Computed values

MgO, substitutional Al on the Mg site adjacent to a vacant Mg site, charge 0, spin 1/2, about Cs symmetry, nucleus: Mg with 6 O at 2.03 to 2.15 Å, 2.15 Å from the atom with the most spin, mean of 2 alike / r²SCAN on HSE06 geometries (remark: HSE06, which gave the structure, may spread the hole too far; its structure isn't quite that of the measured centre) / CQ(²⁵Mg): 2.60 MHz / site spin magnetisation (Voronoi-cell integration): -0.005 electrons
α-Al2O3 (R-3c), Mg on Al's site next to N on O's site, charge -1, spin 1/2, about C1 symmetry, nucleus: Mg with 5 O at 1.93 to 2.12 Å and 1 N at 2.18 Å, part of the defect, 2.18 Å from the atom with the most spin / PBEsol on HSE06 geometries / CQ(²⁵Mg): 4.08 MHz / site spin magnetisation (Voronoi-cell integration): 0.023 electrons
h-BN (#194), substitutional Mg on the B site adjacent to antisite N on the B sublattice, at the measured lattice, charge 0, spin 1/2, about C1 symmetry, nucleus: Mg with 4 N at 1.88 to 2.20 Å, part of the defect, 2.83 Å from the atom with the most spin / DD-PBE0 on HSE06 geometries / CQ(²⁵Mg): 8.59 MHz / site spin magnetisation (Voronoi-cell integration): 0.012 electrons
ZnO, substitutional Ag on the Zn site adjacent to substitutional Mg on the Zn site, charge +1, spin 1, about C1 symmetry, nucleus: Mg with 4 O at 1.93 to 1.96 Å, part of the defect, 3.35 Å from the atom with the most spin / PBEsol on HSE06 geometries / CQ(²⁵Mg): -2.63 MHz / site spin magnetisation (Voronoi-cell integration): -0.001 electrons
wurtzite GaN (P63mc), Ca on Ga's site next to Mg on Ga's site, charge -1, spin 1/2, about Cs symmetry, nucleus: Mg with 4 N at 2.01 to 2.09 Å, part of the defect, 2.09 Å from the atom with the most spin / DD-PBE0 on HSE06 geometries / CQ(²⁵Mg): 10.6 MHz / site spin magnetisation (Voronoi-cell integration): 0.000 electrons